We ran HSE on AsCaCu [P6₃/mmc, hexagonal] and found that its calculated least direct gap is 1.21 eV and its calculated band gap with spin-orbit coupling is 0.47 eV.